tetragonal Pd$_{3}$Pb$_{3}$Bi$_{4}$ intermetallic (space group I4/m), (118) surface plane; r2SCAN+rVV10 (remark: perhaps lowered by a distortion); specific surface energy: 0.7 J m⁻²
Ta2ReZn (space group Fm-3m), (211) surface; DFT-PBEsol; specific surface energy: 2.3 J m⁻²